Computed values

CuPt-ordered GaAlAs2 (R3m, rhombohedral), -0.75% strain applied along the [0001] axis
functional: DFT (PBE)
remark: without LO-TO splitting
highest optical phonon frequency at Γ: 354 cm^-1

RbKBi2O4 (C2, monoclinic)
functional: SevenNet-0+D3(BJ) (machine-learned potential)
remark: without LO-TO splitting
highest optical phonon frequency at Γ: 520 cm^-1

YIn3 (Pm-3m, cubic), at a pressure of 10 GPa
functional: DFT (PBE)
remark: without LO-TO splitting
highest optical phonon frequency at Γ: 197 cm^-1

In2GaP2Sb (I4mm, tetragonal)
functional: PET-MAD-S 1.6 (machine-learned potential)
remark: without LO-TO splitting
highest optical phonon frequency at Γ: 296 cm^-1

InGa3Se4 (P3m1), -0.5% biaxial strain in the (0001) plane
functional: SevenNet-l3i5+D3(BJ) (machine-learned potential)
remark: without LO-TO splitting
highest optical phonon frequency at Γ: 281 cm^-1

alpha-rhombohedral B, uniaxial [1-100] strain of +1.5%, laterally clamped
functional: CHGNet 0.3.0 (machine-learned potential)
remark: without LO-TO splitting
highest optical phonon frequency at Γ: 955 cm^-1

TiCO4 (P63mc, hexagonal)
functional: DFT (PBEsol)
remark: without LO-TO splitting
highest optical phonon frequency at Γ: 1199 cm^-1

B2 AuMn
functional: r2SCAN meta-GGA
remark: not the ground state; without LO-TO splitting
highest optical phonon frequency at Γ: 163 cm^-1